Computed values

amorphous In2O3, O atom (bonded to 4 In; 3.77 Å from the defect) at an O vacancy (charge +2; the missing O was bonded to 3 In; nearest metals In at 2.1 Å, In at 2.2 Å, In at 2.4 Å, In at 2.8 Å and In at 3.3 Å); LAK on r2SCAN geometries (remark: such values missed their lab check; a learned potential made the glass); oxygen-17 quadrupolar coupling C_Q -1.31 MHz
bare α-quartz SiO2(0001), closed by siloxane bridges, C atom (in C9H24HfN3; bonded to 2 H, N and C; one of 3 alike) of the adsorbed product of the step Hf(NEtMe)4 → Hf(NEtMe)3* + NEtMe*, coverage 0.70 per nm²; r2SCAN ΔSCF on r2SCAN+rVV10 geometries (remark: not checked against measurements; the product may have lower forms); shift in C 1s core binding energy relative to carbon attached to 2 H, N and another C in Hf(NMeEt)4 gas 0.13 eV; ΔEIS(C 1s) relative to C bonded to 2 H, N and C in gaseous Hf(NEtMe)4 0.82 eV; carbon 1s core-level shift, final-state component, relative to C bonded to 2 H, N and C in gaseous TEMAH -0.69 eV
Ta(CH3)3Cl2* dissociation to Ta(CH3)2Cl2* and CH3* on Al-precovered, Al-terminated Al3Ta(110) (17.2 added atoms/nm²), periodic surface cell of 1.4 square nanometres; rev-vdW-DF2 (remark: this method missed its lab check on clean surfaces' barriers; it binds differently on the clean surface; DFT didn't follow the whole path; the clean surface's value is doubtful); transition-state energy relative to that on the clean surface, both referenced to the gas phase 0.41 eV
Ca-Nb co-doped wurtzite GaN with 25% Ca and 12.5% Nb on the cation sites, σ = 0, single SQS configuration, Ga30Ca12Nb6N48; r2SCAN (remark: the same calculation in r2SCAN+rVV10 missed its lab check); εxx^∞ (x ⊥ c) 6.03; ε∞ parallel to c 5.98
tetragonal tungsten silicide W5Si3 (space group I4/mcm), Cl at a vacancy of W near W on Si's site, replacing one 8h Si atom; r2SCAN; Δr(Cl, nearest ideal W site) 0.68 Å
4H-SiC, (Sc_Si + B_C) complex, 4H polytype, charge -1, spin 1/2, on the hexagonal site of C and the quasi-cubic site of Si, about Cs symmetry, nucleus: C with 4 Si at 1.87 to 1.89 Å, 2.97 Å from the atom with the most spin, mean of 2 alike; HSE06; ¹³C Fermi contact term a 7.39 MHz; axial component b of the carbon-13 hyperfine tensor (A∥ = a + 2b) 1.80 MHz; local spin population from Voronoi analysis 0.014 electrons; s-orbital spin population in the atom's PAW sphere 0.001 electrons; atomic p spin population ρp (PAW sphere) 0.007 electrons
elementary step Si3H8* → SiH3SiH2SiH2* + H* on the Si termination of NiSi2(111) at 15.6 nm⁻² Ni precoverage, periodic surface cell of 1.15 square nanometres; optB88-vdW//rev-vdW-DF2 (remark: not checked against measurements; an adsorbate has partly split; it may split as it lands; an adsorbed state may be short-lived); reaction energy with each species adsorbed separately -0.44 eV
orthorhombic titanium silicide TiSi2 (space group Cmcm), migration of the nitrogen interstitial, highest saddle point for diffusion in the (010) plane, N coordinated by 3 Si and 1 Ti; r2SCAN (remark: rough, from a coarse k-mesh); relaxation volume 10.3 Å3